Calculated properties

r2SCAN+SOC predicts that the NbPt5V4 (110) surface (No. 123) (film thickness 7.6 Å) (remark: doubtful: it includes the strain energy of another functional's geometry) has a surface energy γ of 2.8 J m⁻².